Crystal; Symmetry; Case; Functional; Remark; Result
MgHf2N2Se2; R-3m; -; r2SCAN+rVV10; -; ΔH_f -1.8 eV/atom
CuCrO4; Pnma; -; r2SCAN+rVV10; -; ΔH_f -1.5 eV/atom
Ta6CN2; P-31m; -; DFT (PBEsol); -; volume 13 Å³/atom
Ti2CoRu2Si; P-3m1; -; r2SCAN meta-GGA; -; "max. atomic moment 1.26 μB; net magnetization 0.15 T; absolute spin polarisation at the Fermi level 100 %; E(lowest non-FM order) − E(FM) 19 meV per magnetic atom"
needle-like SrHfSe3; Pnma; -; r2SCAN+rVV10; -; total magnetic moment per atom 0.0 μ_B/atom
Al3F11; P2_1/c; -; PBE0; -; volume 11 Å³/atom
RaNi2B2; Cmcm; -; r2SCAN meta-GGA; -; volume 17 Å³/atom
CsTa3Si6N12; P-62m; compare: mixture; LDA against the same mixture relaxed again; -; ΔE_LDA vs. competing-phase mixture 9 meV atom⁻¹
Tl2Ag5O6; P-31m; neutral O vacancy, O-rich; r2SCAN meta-GGA; -; defect formation energy 0.8 eV
ScNiCu2; Pmmn; -; r2SCAN meta-GGA; -; "v_F (rms) 5.26 10⁵ m/s; plasma frequency for light polarized along a 4.71 eV; plasma frequency along the b axis 4.99 eV; plasma frequency for light polarized along c 3.81 eV"
Ba2OTe; P4/nmm; -; the study of doping limits (r2SCAN+rVV10, against HSE06's band edges); -; "upper limit of the Fermi level under n-type doping, measured down from the CBM -1.08 eV; p-type Fermi-level pinning energy above the valence-band maximum 0.22 eV"
Ti3NbC4; Pm-3m; -; r2SCAN meta-GGA; -; volume 10 Å³/atom
Ir3Pb7; Im-3m; no spin; r2SCAN meta-GGA; -; bulk modulus B 91 GPa
CoReN2; Pmm2; -; r2SCAN meta-GGA; the magnetic order is undecided; "max. atomic moment 1.94 μB; net magnetization 0.54 T; absolute spin polarisation at the Fermi level 100 %; E(lowest non-FM order) − E(FM) 1 meV per magnetic atom"
γ-ZrNiH3; -; -; r2SCAN meta-GGA; -; volume 8 Å³/atom
La2GeSi; P21/m; (001) surface; r2SCAN meta-GGA; on (001), with the saddle 0.72 eV below the gas; energy barrier for dissociating gaseous N2 on the surface (r²SCAN) 0.00 eV
Cu2Ga2Te3S; C2; -; DD-r2SCANH with spin-orbit coupling; -; calculated band gap E_g 1.3 eV
Hf5Ir3B; P6_3/mcm; -; DFT (PBEsol); -; "mass density 16.18 g cm⁻³; total density of states (TDOS) at E_F 0.95 per eV per atom"
LiGdMo2O8; P2/c; (100) surface, another cut; r2SCAN meta-GGA; perhaps lowered by a distortion; surface energy per unit area 0.5 J m-2
Ti21W2O48; P2/m; -; r2SCAN+U; -; volume 11 Å³/atom
Ir9Zn5GaSi3; P3m1; interstitial H; r2SCAN meta-GGA; -; "E_b of one added H atom -1.12 eV; change in cell volume induced by one extra hydrogen atom 5.0 Å^3; Δμ_tot of the cell upon incorporation of a single H atom 0.00 μB"
BaZnO2 (11-22) surface; P3_121; -; r2SCAN meta-GGA; -; surface energy per unit area 0.9 J m-2
InGa3(BO3)4; R32; -; G0W0@r2SCAN; -; bandgap calculated with G0W0 5.37 eV
CsThCuPo3; P2_1/m; -; HSE06 hybrid DFT; -; "calculated minimum direct energy gap 1.20 eV; calculated band-gap energy (incl. SOC) 0.66 eV"